DFT results

Within r²SCAN+SOC, Ba2LaRh [P4/nmm] (remark: doubtful: it includes the strain energy of another functional's geometry) is found to have a ΔH_f of -0.35 eV atom⁻¹.

Hf₂RuRh intermetallic [#225] was studied in r²SCAN+rVV10+SOC, where its ΔH_f equals -0.86 eV atom⁻¹.

Within HSE06, Mg2Cd3S3Se2 [R3m] is found to have a ΔH_f of -1.06 eV atom⁻¹.

Sc₂AsTe [#166] was studied in MS-B86bl (remark: doubtful: it includes the strain energy of another functional's geometry), where its ΔH_f equals -1.35 eV atom⁻¹.

Within PET-OMat-S (machine-learned potential), Cd5PbS6 [C2/m] is found to have a ΔH_f of -0.51 eV atom⁻¹.

Within vdW-DF2, NiAu₂Zn₂ intermetallic [#12] (remark: doubtful: it includes the strain energy of another functional's geometry) is found to have a ΔH_f of 0.03 eV atom⁻¹.

Within PBEsol, Cd₂Zn₃SSe₄ [#5] is found to have a ΔH_f of -0.65 eV atom⁻¹.

Within LDA, FeSbTe [#62] (remark: not the ground state; doubtful: it includes the strain energy of another functional's geometry) is found to have a ΔH_f of 0.33 eV atom⁻¹.

Within LDA, PdNi₄In intermetallic [#216] is found to have a ΔH_f of -0.10 eV atom⁻¹.

Within MS0, alpha-CaAlF5 [C2/c] (remark: doubtful: it includes the strain energy of another functional's geometry) is found to have a ΔH_f of -3.80 eV atom⁻¹.

Within r2SCAN, MnCo₂Ni₂Pt₃ intermetallic [#8] is found to have a ΔH_f of -0.22 eV atom⁻¹.

magnesium scandium tin silicide (Mg₂Sc₄Sn₃Si) [#38] was studied in r2SCAN, where its ΔH_f equals -0.58 eV atom⁻¹.

NaScAsPO₇ [#1] was studied in PBEsol, where its ΔH_f equals -2.35 eV atom⁻¹.

Within BEEF-vdW, CdHgZnS3 [P21] (remark: doubtful: it includes the strain energy of another functional's geometry) is found to have a ΔH_f of -0.52 eV atom⁻¹.

Ti₂Al₃ intermetallic [#83] was studied in HSE06 (remark: doubtful: it includes the strain energy of another functional's geometry), where its ΔH_f equals -0.47 eV atom⁻¹.

Pb₆TeSe₃Br₄ [#1] was studied in LDA (remark: doubtful: it includes the strain energy of another functional's geometry), where its ΔH_f equals -0.79 eV atom⁻¹.

Within rev-vdW-DF2, rubidium strontium tin selenide (Rb₂SrSn₂Se₄) [#12] (remark: doubtful: it includes the strain energy of another functional's geometry) is found to have a ΔH_f of -1.09 eV atom⁻¹.

A freestanding sheet of titanium tin sulfide (TiSn₂S₆) [#162] (1 layer thick) was studied in r²SCAN+D3(BJ), where its ΔH_f equals -0.77 eV atom⁻¹.

Cd₄Hg₂MgZnTe₈ [#1] was studied in HSE06, where its ΔH_f equals -0.56 eV atom⁻¹.

Within r2SCAN, silver aluminum telluride (Ag₂AlTe₃) [#9] is found to have a ΔH_f of -0.27 eV atom⁻¹.

Within HSE06, Ni2Zn3Ge [Fd-3m] is found to have a ΔH_f of -0.27 eV atom⁻¹.

Sr₄AsP₃F₄ [#8] was studied in MS1 (remark: doubtful: it includes the strain energy of another functional's geometry), where its ΔH_f equals -2.36 eV atom⁻¹.

Within PBEsol, Ta₄Al₅ intermetallic [#139] is found to have a ΔH_f of -0.23 eV atom⁻¹.

Mg₃HfNi₄ intermetallic [#123] was studied in GAM (remark: doubtful: it includes the strain energy of another functional's geometry), where its ΔH_f equals -0.16 eV atom⁻¹.